Computed values

KZrF$_{5}$ (space group Immm, No. 71) | HSE06 | ΔE$_{f}$: -3.69 eV/atom
Sn2SbAsSTe4 (space group C2/m) | SOGGA (remark: doubtful: it includes the strain energy of another functional's geometry) | ΔE$_{f}$: -0.18 eV/atom
ordered Zr$_{0.5}$Ti$_{1.5}$N (space group Amm2, No. 38) | r2SCAN+SOC | ΔE$_{f}$: -1.41 eV/atom
NaCrF6 (space group Fm-3m) | r2SCAN-L (remark: doubtful: it includes the strain energy of another functional's geometry) | ΔE$_{f}$: -2.47 eV/atom
In$_{3}$AlGaP$_{5}$ (space group C222$_{1}$, No. 20) | HSE06 | ΔE$_{f}$: -0.42 eV/atom
WMo$_{2}$SnS$_{8}$ (space group Pm, No. 6) | rev-vdW-DF2 | ΔE$_{f}$: -0.72 eV/atom
Pb$_{6}$S$_{5}$ (space group C2/m, No. 12) | PBEsol | ΔE$_{f}$: -0.43 eV/atom
Rb$_{6}$TeSF$_{2}$ (space group Fm-3m, No. 225) | PBEsol | ΔE$_{f}$: -1.65 eV/atom